DFT results

| crystal | space group | theory | result |
|---|---|---|---|
| HfCu4Ag | F-43m | r²SCAN | absorption of a small sphere in water (400 to 700 nm) 16 μm²/μm³; absorption of a small sphere in water (700 to 1350 nm) 4.0 μm²/μm³ |
| TaNiPdPt | I-4m2 | r²SCAN | mean Bader charge (Ta) 1.63 e; mean Bader charge (Ni) -0.14 e; mean Bader charge (Pd) -0.50 e; mean Bader charge (Pt) -1.00 e |